| crystal | symmetry | case | theory | remark | mean electron mass [electron masses] | experiment |
|---|---|---|---|---|---|---|
| LiLaHfTiO₆ | F4̄3m | - | PBEsol | - | 0.60 | - |
| ordered Hf₀.₅Ti₀.₅O₂ | P4̄2₁m | -1% [100] uniaxial strain | rev-vdW-DF2 | doubtful | 4.12 | - |
| Pb₂GeSTe₂ | P3m1 | - | PBEsol | - | 0.13 | - |
| Ga2SiO5 | Pnnm | +1% biaxial strain in the (010) plane, other dimensions held | PBE | - | 0.34 | - |
| Tl2InI3 | Cmmm | - | WC | - | 0.27 | - |
| ordered Al₀.₇₅Ga₀.₂₅As | P4̄3m | +4.5% biaxial (111) strain at constant perpendicular cell length | PBE | - | 0.05 | - |
| indium antimonate | P3₁21 | - | r²SCAN | - | 0.34 | - |
| A-lanthanum sesquioxide | - | - | PBE | doubtful | 1.40 | - |
| ordered Sn₀.₅Ge₀.₅O₂ | P4̄2₁m | sheared by +1.5% between the [001] and [110] axes | PBEsol | - | 0.19 | - |
| MgZn2O3 | Cmc21 | +3% biaxial strain in the (001) plane | PBEsol | doubtful: the differences between the cells may be largely numerical noise or rounding | 0.23 | - |
| Al4Se3S | P3m1 | - | mBJ | - | 0.69 | - |
| corundum-type diindium trisulfide | - | - | PBE | - | 0.08 | - |
| GeSiS₂Se₂ | C2 | - | LDA | - | 0.48 | - |
| cesium thallium trichloride | Fm3̄m | - | r²SCAN | - | 0.31 | - |
| cubic perovskite calcium zirconium trioxide | - | in the SrZrO₃ lattice | TPSS | - | 0.53 | - |
| open-framework Si (Si24) | Cmcm | -1.2% uniaxial strain along [010] | PBE | - | 0.31 | unstrained Si (phase not stated): electron mass = 0.19 m_e (lowest value of the anisotropic mass) |